Simulation summary

monoclinic ZrO2, tungsten-on-zirconium substitution, charge +1, spin 1/2, about C1 symmetry, nucleus: O with 1 W at 1.95 Å and 2 Zr at 2.13 to 2.24 Å, 1.95 Å from the atom with the most spin by PBEsol on HSE06 geometries -> ¹⁷O isotropic hyperfine coupling constant 1.44 MHz, electron–nuclear dipolar coupling constant T for ¹⁷O (A∥ = A_iso + 2T) -4.77 MHz, eQV_zz/h at the ¹⁷O nucleus -2.31 MHz, Voronoi atomic spin population ρ 0.035 electrons
sapphire (Al2O3), yttrium-on-aluminum substitution next to a gallium-on-aluminum substitution, charge +1, spin 1/2, about C1 symmetry, nucleus: O with 2 Al at 1.86 to 1.94 Å, 1 Ga at 1.94 Å and 1 Y at 2.13 Å, 2.32 Å from the atom with the most spin by HSE06 -> ¹⁷O isotropic hyperfine coupling constant -29.8 MHz, electron–nuclear dipolar coupling constant T for ¹⁷O (A∥ = A_iso + 2T) -22.7 MHz, eQV_zz/h at the ¹⁷O nucleus 2.74 MHz, nuclear quadrupole coupling asymmetry η 0.69, Voronoi atomic spin population ρ 0.129 electrons, Ns↑ − Ns↓ in the atom's PAW sphere 0.005 electrons
o-HfO2 (Pca21), tantalum-on-hafnium substitution next to a scandium-on-hafnium substitution, charge -1, spin 1/2, about C1 symmetry, nucleus: O with 1 Ta at 2.13 Å and 3 Hf at 2.13 to 2.24 Å, 2.13 Å from the atom with the most spin by DD-PBE0 on HSE06 geometries (remark: the electron may be partly the host's own) -> ¹⁷O isotropic hyperfine coupling constant 1.08 MHz, electron–nuclear dipolar coupling constant T for ¹⁷O (A∥ = A_iso + 2T) -3.60 MHz, eQV_zz/h at the ¹⁷O nucleus 0.92 MHz, Voronoi atomic spin population ρ 0.041 electrons
rutile GeO2 (P42/mnm), copper-on-germanium substitution, charge -2, spin 1/2, about C2h symmetry, nucleus: O with 3 Ge at 1.87 to 1.90 Å, 4.44 Å from the atom with the most spin, mean of 4 alike by DD-PBE0 on HSE06 geometries -> ¹⁷O isotropic hyperfine coupling constant -1.38 MHz, electron–nuclear dipolar coupling constant T for ¹⁷O (A∥ = A_iso + 2T) -0.51 MHz, eQV_zz/h at the ¹⁷O nucleus 8.18 MHz, Voronoi atomic spin population ρ 0.002 electrons
MgO, rhodium-on-magnesium substitution, charge -1, spin 1, about Oh symmetry, nucleus: O with 5 Mg at 1.97 to 2.09 Å and 1 Rh at 2.28 Å, 2.28 Å from the atom with the most spin, mean of 6 alike by DD-PBE0 on HSE06 geometries -> ¹⁷O isotropic hyperfine coupling constant -29.6 MHz, electron–nuclear dipolar coupling constant T for ¹⁷O (A∥ = A_iso + 2T) -5.13 MHz, eQV_zz/h at the ¹⁷O nucleus -0.84 MHz, Voronoi atomic spin population ρ 0.055 electrons
β-Ga2O3 (C2/m), lithium-on-gallium substitution next to an aluminum-on-gallium substitution, charge +1, spin 3/2, on the Ga site with 4 O at a mean 1.84 Å and the Ga site with 6 O at a mean 2.00 Å, about C1 symmetry, nucleus: O with 2 Ga at 1.90 to 2.01 Å and 1 Li at 1.92 Å, 2.97 Å from the atom with the most spin by r2SCAN on HSE06 geometries (remark: the ground state is unsure; in a test radical the isotropic part was over 25% off the all-electron value) -> ¹⁷O isotropic hyperfine coupling constant -34.4 MHz, electron–nuclear dipolar coupling constant T for ¹⁷O (A∥ = A_iso + 2T) -38.4 MHz
hafnon (HfSiO4), lanthanum-on-hafnium substitution, charge +1, spin 1, about C1 symmetry, nucleus: O with 1 Si at 1.60 Å, 1 Hf at 2.12 Å and 1 La at 2.44 Å, 2.42 Å from the atom with the most spin by PBEsol on HSE06 geometries (remark: the defect's images may have set the spin's place) -> ¹⁷O isotropic hyperfine coupling constant -1.37 MHz, electron–nuclear dipolar coupling constant T for ¹⁷O (A∥ = A_iso + 2T) -8.63 MHz, eQV_zz/h at the ¹⁷O nucleus 3.46 MHz, Voronoi atomic spin population ρ 0.104 electrons
ZrHfO4 (Pc), titanium-on-hafnium substitution next to a gallium-on-hafnium substitution, polar orthorhombic phase, Hf and Zr in alternate (001) planes, charge 0, spin 1/2, about C1 symmetry, nucleus: O with 2 Hf at 2.06 to 2.13 Å and 1 Zr at 2.17 Å, 4.77 Å from the atom with the most spin by DD-PBE0 on HSE06 geometries (remark: a lower, rearranged state exists) -> ¹⁷O isotropic hyperfine coupling constant -5.38 MHz, electron–nuclear dipolar coupling constant T for ¹⁷O (A∥ = A_iso + 2T) -5.33 MHz, eQV_zz/h at the ¹⁷O nucleus 1.08 MHz, Voronoi atomic spin population ρ 0.030 electrons
α-quartz SiO2 (P3221), interstitial lithium atom next to a nitrogen-on-oxygen substitution, charge +1, spin 1/2, about C1 symmetry, nucleus: O with 2 Si at 1.59 to 1.62 Å, 2.75 Å from the atom with the most spin by PBEsol on HSE06 geometries -> ¹⁷O isotropic hyperfine coupling constant 0.54 MHz, electron–nuclear dipolar coupling constant T for ¹⁷O (A∥ = A_iso + 2T) -7.12 MHz, eQV_zz/h at the ¹⁷O nucleus -4.84 MHz, Voronoi atomic spin population ρ 0.040 electrons